First-principles data

PuIr₂Si₂ (plutonium iridium silicide) [P4/nmm, No. 129], Ga substitutional on Si (4-fold site), doped with 12.5% gallium by GGA-PBEsol (remark: not the ground state) => unit-cell parameter a 4.086 Å, c-axis lattice parameter 9.932 Å, avg. dopant–NN distance (4 neighbors) 2.483 Å, ΔV_atom/V_atom 0.800 %
MgGeAs2 [I-42d], V substituting for Mg, 1 in 10 by r²SCAN => unit-cell parameter a 5.953 Å, c-axis lattice parameter 11.10 Å, avg. dopant–NN distance (4 neighbors) 2.512 Å, ΔV_atom/V_atom -0.360 %
hafnium molybdate (HfMo₂O₈) [C2/m, No. 12] by r2SCAN+D3(BJ) => unit-cell parameter a 9.710 Å, b lattice parameter 5.975 Å, c-axis lattice parameter 5.477 Å, mass density 5.222 g cm⁻³, nearest-neighbor distance averaged over all atoms 1.787 Å, Hf–neighbour distance averaged over the 6 closest atoms 2.055 Å
MgTa2Pd9 [P4/mmm], Nb substituting for Ta, 1 in 8 by r²SCAN => unit-cell parameter a 3.930 Å, c-axis lattice parameter 11.81 Å, avg. dopant–NN distance (12 neighbors) 2.773 Å, ΔV_atom/V_atom 0.035 %